BaCdCu2O4 (Cmmm, orthorhombic); MACE-MPA-0 (machine-learned potential) (remark: doubtful: the cell and its end members may not have kept one structure); energy of mixing ΔE_mix (reference states: BaCu3O4 and BaCd3O4, both in space group Cmmm) 42.97 meV per atom
BaCd2CuO4 (Amm2, orthorhombic); r2SCAN meta-GGA (remark: doubtful: the cell and its end members may not have kept one structure); energy of mixing ΔE_mix (reference states: BaCu3O4 and BaCd3O4, both in space group Cmmm) 84.07 meV per atom